{"formula": "CaNiTa2N4", "sg": "Cmcm, #63", "xc": "DFT (r2SCAN)", "N(EF) including spin-orbit coupling [per eV per atom]": 0.25, "cohesion energy calculated with SO coupling [eV per atom]": 6.20}
{"formula": "TiTa", "sg": "P21/m, #11", "xc": "DFT (r2SCAN)", "N(EF) including spin-orbit coupling [per eV per atom]": 1.14, "cohesion energy calculated with SO coupling [eV per atom]": 6.03}
{"formula": "Sc4Bi2SbAs", "sg": "P2/m, #10", "xc": "r²SCAN+rVV10", "N(EF) including spin-orbit coupling [per eV per atom]": 0.17}
{"formula": "Pt4GeSi3", "sg": "Pm, #6", "xc": "DFT (r2SCAN)", "N(EF) including spin-orbit coupling [per eV per atom]": 0.24}